With PET-OMat-S (machine-learned potential), we obtain for W2MoSi6 (C222) (-2.4% biaxial strain in the (100) plane) a cell volume per atom of 13.1 Å3/atom.